Computed values

| Crystal | Symmetry | System | Functional | Remark | Result |
|---|---|---|---|---|---|
| Fe2W | P63/mmc | - | r²SCAN+rVV10 | - | density of states within about 0.4 eV of the Fermi energy 0.934 states/eV per atom; max. atomic spin moment m_s 2.410 μ_B |
| Ti5Ge3 | P63/mcm | - | r2SCAN | - | density of states within about 0.4 eV of the Fermi energy 0.644 states/eV per atom |
| monoclinic Ti7HfN8 | P2/m | (100) in-plane biaxial strain of -1% | PBEsol | - | density of states within about 0.4 eV of the Fermi energy 0.387 states/eV per atom; E_strain 3.945 meV atom⁻¹; average in-plane stress (tensile positive) -6.474 GPa |
| hexagonal WTiN2 | P-6m2 | P-6m2 atomic arrangement with 25% mixed pairs | r2SCAN | - | density of states within about 0.4 eV of the Fermi energy 0.192 states/eV per atom; energy per atom referenced to the P-6m2-ordered phase with 8% unlike pairs -192.0 meV atom⁻¹ |
| monoclinic Sn2VMoSe8 | Pm | +1.6% (001) biaxial strain, out-of-plane dimension fixed | rev-vdW-DF2 | - | density of states within about 0.4 eV of the Fermi energy 0.437 states/eV per atom; E_strain 3.697 meV atom⁻¹; average in-plane stress (tensile positive) 1.540 GPa |
| hexagonal Nb3S4 | P6_3/m | - | r²SCAN+SOC | - | density of states within about 0.4 eV of the Fermi energy 0.432 states/eV per atom |
| orthorhombic Zr2S3Te | Pmn2_1 | -3% (010) biaxial strain, out-of-plane dimension fixed | LDA | - | density of states within about 0.4 eV of the Fermi energy 0.438 states/eV per atom; E_strain 23.08 meV atom⁻¹; average in-plane stress (tensile positive) -5.508 GPa |
| orthorhombic Fe2BaS3 | Cmcm | - | AM05 | - | density of states within about 0.4 eV of the Fermi energy 0.627 states/eV per atom |
| orthorhombic Ni2CoSi6 | Cmmm | - | revPBE | doubtful | density of states within about 0.4 eV of the Fermi energy 0.149 states/eV per atom |
| monoclinic NbZr2CN2 | Cm | Cm atomic arrangement with 67% mixed pairs | r2SCAN | doubtful: the average over energy may be far from the value at the Fermi level itself, and can even change the other way | density of states within about 0.4 eV of the Fermi energy 0.448 states/eV per atom |
| hexagonal AlZr4N3 | P6_3/mmc | - | LAK | - | density of states within about 0.4 eV of the Fermi energy 0.256 states/eV per atom |
| Ruddlesden-Popper Fe2Sr3O6 | - | +2.4% (110) biaxial strain, out-of-plane dimension fixed | PBE | doubtful | density of states within about 0.4 eV of the Fermi energy 0.320 states/eV per atom; spin polarisation in the vicinity of the Fermi level -58.92 % |
| orthorhombic Fe2RbS3 | Cmcm | - | PBE | - | density of states within about 0.4 eV of the Fermi energy 0.630 states/eV per atom; spin polarisation in the vicinity of the Fermi level -9.22 %; max. atomic spin moment m_s 0.351 μ_B |
| MoReS2Te2 | Imm2 | +2% biaxial strain in the (001) plane, other dimensions held | PBEsol | doubtful | density of states within about 0.4 eV of the Fermi energy 0.408 states/eV per atom |
| Ta10Ge5Si | Fmm2 | +1.2% biaxial strain in the (001) plane | PBEsol | - | density of states within about 0.4 eV of the Fermi energy 0.382 states/eV per atom; E_strain 5.433 meV atom⁻¹; average in-plane stress (tensile positive) 4.521 GPa |
| Zr2WMoS8 | Pm | - | LDA | - | density of states within about 0.4 eV of the Fermi energy 0.566 states/eV per atom |
| hexagonal ZrHfN2 | P-6m2 | uniaxial strain ε = -1% along [0001] | PBEsol | - | density of states within about 0.4 eV of the Fermi energy 0.245 states/eV per atom; E_strain 1.849 meV atom⁻¹; stress along the uniaxial loading direction (positive for tension) -5.213 GPa |
| trigonal Al7Rh3MoW | P312 | - | PBEsol | doubtful | density of states within about 0.4 eV of the Fermi energy 0.647 states/eV per atom |
| RhCo3 | P-6m2 | at 20 GPa | PBEsol | - | density of states within about 0.4 eV of the Fermi energy 1.113 states/eV per atom; max. atomic spin moment m_s 1.540 μ_B |
| PtNi6CuAl8 | Pmmm | -1.5% uniaxial strain along [001] | PBE | - | density of states within about 0.4 eV of the Fermi energy 0.345 states/eV per atom |
| orthorhombic NbV2TiO8 | Pmmm | uniaxial strain ε = -1.6% along [100] | PBE | - | density of states within about 0.4 eV of the Fermi energy 0.479 states/eV per atom; spin polarisation in the vicinity of the Fermi level 74.22 %; max. atomic spin moment m_s 1.241 μ_B; E_strain 2.675 meV atom⁻¹; stress along the uniaxial loading direction (positive for tension) -4.668 GPa |
| hexagonal WV2C3 | P-62c | - | PBE | - | density of states within about 0.4 eV of the Fermi energy 0.768 states/eV per atom |
| Ta2NbP3 | Pmc21 | - | PBE | - | density of states within about 0.4 eV of the Fermi energy 0.466 states/eV per atom |
| monoclinic W3Ta2S5Se5 | Cm | - | r²SCAN+SOC | - | density of states within about 0.4 eV of the Fermi energy 0.253 states/eV per atom |